{"formula": "Ta3WTi2C6", "sg": "P-1, triclinic", "case": "neutral titanium monovacancy (VTi), 24-site supercell", "xc": "r2SCAN+SOC", "electronic density of states near the Fermi level (within about 0.4 eV) [states/eV per atom]": 0.268}
{"formula": "Ga2TeS", "case": "neutral S vacancy in a sheet, 48-atom cell", "xc": "HSE06", "remark": "doubtful", "E_vac − E_CBM [eV]": 3.9}
{"formula": "Mn", "sg": "Pm-3n", "case": "(111) surface, 5.4 Å film", "xc": "PBEsol", "remark": "doubtful", "specific surface energy [J/m2]": 3.3}
{"formula": "Ti2ZrMoSe3S5", "sg": "Cm, monoclinic", "xc": "r²SCAN", "remark": "doubtful: it includes the strain energy of another functional's geometry", "formation energy [eV per atom]": -1.3}
{"formula": "Ni2HfGe2 (100) surface", "sg": "P4/nmm, tetragonal", "case": "t_film = 3.8 Å", "xc": "r²SCAN", "specific surface energy [J/m2]": 1.4}
{"formula": "Zr4NiGa (101) surface", "sg": "P4/mcc, tetragonal", "case": "t_film = 4.1 Å", "xc": "r²SCAN", "specific surface energy [J/m2]": 1.8}
{"formula": "GaAlAsSb (010) surface", "sg": "Cm, monoclinic", "case": "t_film = 13.3 Å", "xc": "PET-MAD-S 1.6 (machine-learned potential)", "specific surface energy [J/m2]": 0.3}
{"formula": "Sc2Pd3Sn2", "sg": "R3m, rhombohedral", "xc": "r2SCAN+SOC", "remark": "doubtful: it includes the strain energy of another functional's geometry", "formation energy [eV per atom]": -0.9}
{"formula": "TaNbN", "sg": "P-3m1, trigonal", "xc": "r²SCAN", "electronic density of states near the Fermi level (within about 0.4 eV) [states/eV per atom]": 0.429}
{"formula": "RbCrSe2 (11-20) surface", "sg": "P-3m1, trigonal", "case": "t_film = 5.7 Å", "xc": "PBEsol+DMFT", "maximum PM-phase persistent d-shell moment [μB]": 3.340, "largest instantaneous d-shell moment m_inst [μB]": 3.567}
{"formula": "GeSbF5", "sg": "P1, triclinic", "case": "tin replacing antimony (SnSb) (site 2 of 2), 1 in every 4 substituted", "xc": "HSE06+D3(BJ)", "calculated maximum bandgap in the neighbourhood of the Fermi energy [eV]": 2.704, "calculated ε(lowest unoccupied) − ε(highest occupied) [eV]": 1.601, "total spin moment per cell [μB]": 1, "maximum local spin moment [μB]": 0.250}
{"formula": "BiI", "sg": "P-1, triclinic", "case": "neutral bismuth monovacancy (VBi) (site 4 of 4), 32-atom simulation cell, Bi-rich chemical potentials", "xc": "r2SCAN+D3(BJ)", "ΔEf [eV]": 1.4}
{"formula": "MgHg6Te7", "sg": "Cm", "case": "neutral Te interstitial, 42-atom cell, from the pure elements", "xc": "optPBE-vdW", "remark": "doubtful: it includes the strain energy of another functional's geometry", "ΔEf [eV]": 1.6}
{"formula": "AgBSe2", "sg": "P-1, triclinic", "xc": "rVV10", "remark": "without LO-TO splitting", "ω_max(Γ) [cm⁻¹]": 807}
{"formula": "CaRh2Al2 (100) surface", "sg": "P4/nmm, tetragonal", "case": "t_film = 6.4 Å", "xc": "LDA", "workfunction [eV]": 3.9}
{"formula": "teepleite (Na2H4BO4Cl)", "case": "iodine replacing chlorine (ICl), 1 in every 4 substituted", "xc": "r²SCAN", "remark": "doubtful", "mean dopant–neighbour distance over the 4 closest atoms [Å]": 2.446}
{"formula": "Co8In (001) surface", "sg": "I4/mmm, tetragonal", "case": "t_film = 7.1 Å", "xc": "HSE06", "remark": "doubtful: it includes the strain energy of another functional's geometry", "specific surface energy [J/m2]": 1.5}
{"formula": "NbTe4", "sg": "C2/c", "case": "Ca substituting for Nb, 1 in 6", "xc": "PBEsol", "a [Å]": 9.171, "b lattice parameter [Å]": 9.177, "c lattice constant [Å]": 6.962, "mean dopant–neighbour distance over the 8 closest atoms [Å]": 3.050, "atomic volume change ΔΩ/Ω0 [%]": 2.270}
{"formula": "Os2B3 (10-10) surface", "sg": "P63/mmc, hexagonal", "case": "t_film = 10.1 Å", "xc": "HSE06", "calculated E_gap [eV]": 0.0}
{"formula": "MgAl2O4", "sg": "Cmcm", "case": "H substituting for O (next to 4 Al), 1 in 40", "xc": "PBEsol", "ΔE_sub [eV]": 7.4}
{"formula": "HfAgCuIn (110) surface", "sg": "F-43m, cubic", "case": "t_film = 11.5 Å", "xc": "PBEsol", "workfunction [eV]": 4.6}
{"formula": "Y2Cu4GaAl3", "sg": "C222, orthorhombic", "case": "germanium replacing aluminum (GeAl) (4-fold site), 1 in every 9 substituted", "xc": "HSE12s", "electronic density of states near the Fermi level (within about 0.4 eV) [states/eV per atom]": 0.400}
{"formula": "Rb3Na6SbAs2O12", "sg": "I222, orthorhombic", "xc": "r²SCAN", "volume [Å^3/atom]": 16}
{"formula": "NaCl-type CeO", "case": "neutral oxygen monovacancy (VO), 32-site supercell", "xc": "r2SCAN+D3(BJ)+SOC", "electronic density of states near the Fermi level (within about 0.4 eV) [states/eV per atom]": 2.002}